DFT results

With DD-RSH-CAM, we obtain for an Au<sub>i</sub> center in 2H-MoS<sub>2</sub> in P6<sub>3</sub>/mmc, No. 194 a nearest-neighbour distance d<sub>NN</sub> of Au (neighbour: S), charge +1 of 2.21 Å, a nearest-neighbour distance d<sub>NN</sub> of Au (neighbour: S), charge 0 of 2.54 Å and a nearest-neighbour distance d<sub>NN</sub> of Au (neighbour: S), charge -1 of 2.54 Å.